matlockite-type lead bromofluoride / r2SCAN+rVV10 / ΔE<sub>f</sub>: -1.88 eV atom⁻¹
Ir<sub>2</sub>BeGa (space group Fm-3m, #225), spin polarisation off / r2SCAN / ΔE<sub>f</sub>: -0.53 eV atom⁻¹
NaMgPtH6 (space group F-43m) / r2SCAN / ΔE<sub>f</sub>: -0.24 eV atom⁻¹
LuHfTaO<sub>6</sub> (space group Cc, #9) / r2SCAN / ΔE<sub>f</sub>: -3.56 eV atom⁻¹